| compound | system | functional | remark | result |
|---|---|---|---|---|
| otherwise chlorine-covered silicon (001)-(2×1) surface with SB steps in the rebonded configuration | reaction H* + H* → H2(g) (recombinative desorption) at two neighbouring rebonded atoms at a step's foot (Si-H and Ge-H), 4.73 nm² cell | rev-vdW-DF2//r2SCAN+rVV10 | not checked against measurements | reaction energy to the separated products 1.89 eV; E_rxn, adsorbed final state, no desorption 1.79 eV; product desorption energy 0.10 eV |
| NH₃(ads) → NH₂(ads) + H(ads) on Ir(111) at a CH₂CHCH₂ precoverage of 2.9 nm⁻² | 1.03 nm² cell | rev-vdW-DF2 | not checked against measurements | energy change of the surface reaction, each species adsorbed on its own 0.04 eV |
| Si₃N₄ (amorphous, surface F: 4.3 nm⁻², surface NH: 4.3 nm⁻²) | etch step (*N)SiF3 + CH3F(g) → *N(CH3) + SiF4(g) (CH3F breaking the last Si-N back bond; once the site has reacted with 2 HF), at the Si that starts bonded to F at 1.57, F at 1.58, F at 1.58 and N at 1.67 Å, whose 1.67 Å bond breaks, 1.16 nm² cell | r2SCAN+rVV10 | not checked against measurements; its edge-sharing tetrahedra may be unusually reactive; one patch of a glass that a learned potential made; one site of one small amorphous model; the surface is metastable, as it has a lower form | relative energy of the separated products (separated reactants = 0) -0.63 eV; reaction energy from separated reactants to adsorbed products -0.99 eV; desorption energy of the gas-phase product 0.36 eV |
| Si₂N₂O (amorphous, surface groups per nm²: 1.7 NH₂, 3.4 OH, 3.4 NH) | etch step (*NH)(*O)SiF2 + HF(g) + HF(g) → (*NH)SiF3 + *OH + HF(g) (HF breaking the Si-O back bond, with a second HF as the proton's relay; once the site has reacted with 1 HF), at the Si that starts bonded to F at 1.58, F at 1.60, O at 1.62 and N at 1.68 Å, whose 1.62 Å bond breaks, 1.18 nm² cell | RPBE//r2SCAN+rVV10 | not checked against measurements; its edge-sharing tetrahedra may be unusually reactive; one patch of a glass that a learned potential made; one site of one small amorphous model; the surface is metastable, as it has a lower form | relative energy of the separated products (separated reactants = 0) -0.23 eV; reaction energy from separated reactants to adsorbed products -0.51 eV |
| CH₃N* → CH₃* + N* on D0₂₃-ZrAl₃(110), Al-terminated | - | RPBE//rev-vdW-DF2 | not checked against measurements | energy change of the surface reaction, each species adsorbed on its own -0.27 eV |
| otherwise clean GaAs(110) | reaction H* + H* → H2(g) (recombinative desorption) at two bonded surface atoms (Al-H and As-H), 1.35 nm² cell | ωB97M-V//r2SCAN+rVV10 | not checked against measurements | reaction energy to the separated products 0.36 eV; E_rxn, adsorbed final state, no desorption 0.22 eV; product desorption energy 0.15 eV |
| SiI₂N(CH₃)₂(ads) → SiIN(CH₃)₂(ads) + I(ads) on tetragonal MoSi₂(110) (Mo/Si termination) | - | r2SCAN+rVV10//rev-vdW-DF2 | not checked against measurements; an adsorbate has partly split | energy change of the surface reaction, each species adsorbed on its own -0.11 eV |
| dissociation of adsorbed Al(CH₂CHCH₂)(CH₃) into adsorbed Al(CH₃) and CH₂CHCH₂ on the Al-terminated Ni₂Al₃(101̄1) surface | - | RPBE//rev-vdW-DF2 | this method puts whole depositions too far uphill | energy change of the surface reaction, each species adsorbed on its own -0.80 eV |
| elementary step CH₃CH₂CH₂* → CH₃CH₂CH* + H* on the Al/Cu-terminated η2-CuAl(001) surface, with cell axes ordered b < c < a | - | r2SCAN+rVV10//rev-vdW-DF2 | not checked against measurements | energy change of the surface reaction, each species adsorbed on its own 0.71 eV |
| the reaction Zr(CH3O)(CH3)* → Zr(CH3O)* + CH3* on Si-terminated ZrSi2(021) (axes c < a < b) | - | r2SCAN+rVV10//rev-vdW-DF2 | this method puts whole depositions too far uphill | energy change of the surface reaction, each species adsorbed on its own -0.86 eV |
| AlOF in amorphous form | ligand transfer F* + HCOOH → HCOO* + HF, which hands HCOO to a top Al atom (originally bonded to 4 F and 2 O), 1.39 nm² cell | ωB97M-V//r2SCAN+rVV10 | not checked against measurements; one site of one small amorphous model; the starting site has a lower form | ΔE (separated reactants → separated products, most stable surface structure found) -0.57 eV |
| amorphous LaAlO3 | reaction La-O + H2 → La-H + H-O of one molecule with one La-O bond, at one 2.22 Å bond picked for a low product, with the attacked La bonded to 6 O, and the leaving O to 3 La at angles of 118° and 127° to the bond | r2SCAN on r2SCAN+rVV10 geometries | the same calculation in r2SCAN+rVV10 missed its lab check on reaction energies; a learned potential made the glass; the search is unsure in glasses with a metal; the attacked bond doesn't fully break | ΔEr with respect to the isolated gas molecule and the empty glass host (exothermic if < 0) -0.09 eV |
| CH₃N(C)CH(O)CHN(C)CH₃(ads) → CH₃N(C)CHCHO(ads) + CH₃NC(ads) on Co(0001) | - | optB88-vdW//rev-vdW-DF2 | not checked against measurements | energy change of the surface reaction, each species adsorbed on its own -0.43 eV |
| *CHCHC(CC)CC → *CCHC(CC)CC + *H on the Al/Ru-terminated RuAl(110) facet | - | RPBE//rev-vdW-DF2 | not checked against measurements | energy change of the surface reaction, each species adsorbed on its own -0.17 eV |
| dissociation of adsorbed Mo(CH₃C(O)CHC(CH₂)O)(acac) into Mo(acac)* and CH₃C(O)CHC(CH₂)O* on Mo(111) | acac: acetylacetonate | r2SCAN+rVV10//rev-vdW-DF2 | this method puts whole depositions too far uphill | energy change of the surface reaction, each species adsorbed on its own -0.31 eV |
| hydroxylated m-ZrO₂(1̄11) (4.5 bridging OH nm⁻²) | reaction O-H* + Zr(OMe)4 → O-Zr(OMe)3* + MeOH (first ligand exchange), 1.33 nm² cell | rev-vdW-DF2//r2SCAN+rVV10 | not checked against measurements | ΔE from infinitely separated reactants to infinitely separated products -2.47 eV; reaction energy from isolated reactants to adsorbed products (before desorption) -3.04 eV; gaseous product desorption energy 0.57 eV |
| surface SiH₃CH₃ splitting into CH₃ and SiH₃, all adsorbed, on Co/Si-terminated CoSi(100) precovered with 3.4 CH₂CHCH₂ per nm² | 1.17 nm² cell | optB88-vdW//rev-vdW-DF2 | not checked against measurements; the layer rearranges into a higher form than its reference, and a lower one may exist | energy change of the surface reaction, each species adsorbed on its own 0.35 eV |
| (110) facet of ZnF₂ | ligand transfer F* + NbCl5 → Cl* + NbFCl4, which hands Cl to a top Zn atom (originally bonded to 5 F), 1.65 nm² cell | rev-vdW-DF2//r2SCAN+rVV10 | not checked against measurements; the product has a lower form | ΔEr from isolated reactants to desorbed products 0.00 eV; E_des of the gaseous product 1.41 eV |
| AlN(0001) surface with spectator H adatoms away from the reaction site | reaction OH* + H* → H2O(g) (recombinative desorption) at two neighbouring top atoms (Al-OH and Al-H), H on three top atoms in four, 1.00 nm² cell | r2SCAN+rVV10 | not checked against measurements | reaction energy to the separated products 4.02 eV; E_rxn, adsorbed final state, no desorption 2.03 eV; product desorption energy 1.99 eV |
| the reaction HCOOH* → HCO* + OH* on Ru(0001) precovered with 1.3 hfac per nm² | 1.59 nm² cell, hfac: hexafluoroacetylacetonate | optB88-vdW//rev-vdW-DF2 | not checked against measurements; an adsorbed state may be short-lived | energy change of the surface reaction, each species adsorbed on its own -0.30 eV |
| reaction Hf(N(CH3)2)(NH2)(Cp)* + H* → Hf(NH2)(Cp)* + HN(CH3)2* on Hf/N-terminated HfN(100) | - | rev-vdW-DF2 | this method puts whole depositions too far uphill | energy change of the surface reaction, each species adsorbed on its own 0.89 eV |
| cyclo[C(CH₃)(SiI₂)CHCHCHCH]* → (MeCp)* + SiI₂* on the Si-terminated HfSi(210) surface (axes b < c < a) | - | rev-vdW-DF2 | not checked against measurements | energy change of the surface reaction, each species adsorbed on its own -0.55 eV |
| the reaction Co(iPr-amd)* + H* → Co* + HiPr-amd* on Co/Si-terminated CoSi2(110) | HiPr-amd: N,N'-diisopropylacetamidine, iPr-amd: N,N'-diisopropylacetamidinate | rev-vdW-DF2 | this method puts whole depositions too far uphill | energy change of the surface reaction, each species adsorbed on its own -0.23 eV |
| reaction TaCp(CO)2* → TaCp(CO)* + CO* on N-terminated ε-TaN(10-11) | - | optB88-vdW//rev-vdW-DF2 | this method puts whole depositions too far uphill; a pose with a barely broken bond is lower | energy change of the surface reaction, each species adsorbed on its own -0.46 eV |